DFT results

Task: estimate the DFT (r2SCAN) result for tetragonal SrPtGe₃ (space group I4mm).
Answer: mean phonon frequency (Sr) 109 cm-1, mean phonon frequency (Pt) 106 cm-1 and mean phonon frequency (Ge) 152 cm-1

Q: What does DFT (r2SCAN) give for tetragonal neodymium oxychloride (NdOCl) (space group P4/nmm)?
A: The mean phonon frequency (Nd) is 139 cm-1, the mean phonon frequency (O) is 418 cm-1 and the mean phonon frequency (Cl) is 161 cm-1.

Task: estimate the DFT (r2SCAN) result for orthorhombic CdVO₃Cl (space group Pnma).
Answer: mean phonon frequency (Cd) 113 cm-1, mean phonon frequency (V) 387 cm-1, mean phonon frequency (O) 432 cm-1 and mean phonon frequency (Cl) 162 cm-1

Task: estimate the DFT (r2SCAN) result for orthorhombic Cu₂InF₆ (space group Pnnm).
Answer: mean phonon frequency 230 cm-1, Debye temperature of the mean phonon frequency 441 K, widest phonon gap 38 cm-1, zero point energy 42.7 meV/atom and isochoric specific heat at 298 K 0.557 J/(g K)

Q: What does r2SCAN+rVV10 give for triclinic AgSbP₂S₆ (space group P1̄)?
A: The mean phonon frequency (Ag) is 65 cm-1, the mean phonon frequency (Sb) is 93 cm-1, the mean phonon frequency (P) is 403 cm-1 and the mean phonon frequency (S) is 241 cm-1.

Task: estimate the DFT (r2SCAN) result for tetragonal BaBi₂Al₄O₁₂ (space group I4/m).
Answer: mean phonon frequency (Ba) 80 cm-1, mean phonon frequency (Bi) 165 cm-1, mean phonon frequency (Al) 408 cm-1 and mean phonon frequency (O) 471 cm-1

Task: estimate the r2SCAN+U result for cubic CoSc₂O₄ (space group Fd3̄m).
Answer: mean phonon frequency (Co) 190 cm-1, mean phonon frequency (Sc) 293 cm-1 and mean phonon frequency (O) 431 cm-1

Q: What does r2SCAN+U give for triclinic trivanadium pentoxide (V₃O₅) (space group P1̄)?
A: The mean phonon frequency (V) is 298 cm-1 and the mean phonon frequency (O) is 444 cm-1.

Task: estimate the r2SCAN+rVV10 result for Rb3TaS4 (space group Pnma).
Answer: mean phonon frequency (Rb) 73 cm-1, mean phonon frequency (Ta) 150 cm-1 and mean phonon frequency (S) 218 cm-1

Q: What does r2SCAN+U+rVV10 give for triclinic CoAuF₆ (space group P1̄)?
A: The mean phonon frequency (Co) is 259 cm-1, the mean phonon frequency (Au) is 149 cm-1 and the mean phonon frequency (F) is 318 cm-1.

Task: estimate the DFT (r2SCAN) result for orthorhombic Sr₆Ge₅N₂ (space group Pmmn).
Answer: mean phonon frequency (Sr) 118 cm-1, mean phonon frequency (Ge) 148 cm-1 and mean phonon frequency (N) 372 cm-1

Task: estimate the r2SCAN+U result for orthorhombic Ba₂La₂Mn₄O₁₁ (space group Cmmm).
Answer: mean phonon frequency (Ba) 106 cm-1, mean phonon frequency (La) 131 cm-1, mean phonon frequency (Mn) 284 cm-1 and mean phonon frequency (O) 367 cm-1

Q: What does r2SCAN+rVV10 give for orthorhombic antiperovskite Sr₃SiO?
A: The mean phonon frequency (Sr) is 116 cm-1, the mean phonon frequency (Si) is 185 cm-1 and the mean phonon frequency (O) is 309 cm-1.

Task: estimate the r2SCAN+rVV10 result for monoclinic LaAgGeTe₃ (space group P2₁/m).
Answer: mean phonon frequency (Ag) 88 cm-1, mean phonon frequency (La) 96 cm-1, mean phonon frequency (Ge) 97 cm-1 and mean phonon frequency (Te) 95 cm-1

Task: estimate the DFT (r2SCAN) result for tetragonal PdCrTiO₆ (space group P4₂nm).
Answer: mean phonon frequency (Pd) 261 cm-1, mean phonon frequency (Cr) 301 cm-1, mean phonon frequency (Ti) 252 cm-1 and mean phonon frequency (O) 460 cm-1

Q: What does DFT (r2SCAN) give for monoclinic ordered W₀.₂₅Mo₀.₇₅ (space group P2/m)?
A: The mean phonon frequency (W) is 150 cm-1 and the mean phonon frequency (Mo) is 201 cm-1.

Task: estimate the r2SCAN+rVV10 result for Zn2SnSe4 (space group I-4).
Answer: mean phonon frequency (Zn) 144 cm-1, mean phonon frequency (Sn) 146 cm-1 and mean phonon frequency (Se) 150 cm-1

Q: What does DFT (r2SCAN) give for tetragonal BaPd₂P₂ (space group P4/mmm)?
A: The mean phonon frequency (Ba) is 79 cm-1, the mean phonon frequency (Pd) is 108 cm-1 and the mean phonon frequency (P) is 247 cm-1.

Task: estimate the r2SCAN+rVV10 result for hexagonal CrMoSe₄ (space group P6̄m2).
Answer: mean phonon frequency (Cr) 247 cm-1, mean phonon frequency (Mo) 232 cm-1 and mean phonon frequency (Se) 173 cm-1

Task: estimate the DFT (r2SCAN) result for Ag2CdSiSeS3 (space group Cm).
Answer: mean phonon frequency (Ag) 68 cm-1, mean phonon frequency (Cd) 91 cm-1, mean phonon frequency (Si) 371 cm-1, mean phonon frequency (Se) 150 cm-1 and mean phonon frequency (S) 258 cm-1

Q: What does r2SCAN+U give for monoclinic CuZnCoF₆ (space group C2/c)?
A: The mean phonon frequency (Cu) is 203 cm-1, the mean phonon frequency (Zn) is 186 cm-1, the mean phonon frequency (Co) is 220 cm-1 and the mean phonon frequency (F) is 294 cm-1.

Q: What does DFT (r2SCAN) give for stannite CFTS?
A: The mean phonon frequency (Cu) is 116 cm-1, the mean phonon frequency (Fe) is 175 cm-1, the mean phonon frequency (Sn) is 137 cm-1 and the mean phonon frequency (S) is 262 cm-1.

Q: What does DFT (r2SCAN) give for monoclinic LaCrO₄(OH) (space group P2₁/c)?
A: The mean phonon frequency (La) is 124 cm-1, the mean phonon frequency (Cr) is 453 cm-1, the mean phonon frequency (O) is 411 cm-1 and the mean phonon frequency (H) is 1625 cm-1.

Task: estimate the r2SCAN+U result for rhombohedral NiPtO₃ (space group R3̄).
Answer: mean phonon frequency (Ni) 220 cm-1, mean phonon frequency (Pt) 205 cm-1 and mean phonon frequency (O) 502 cm-1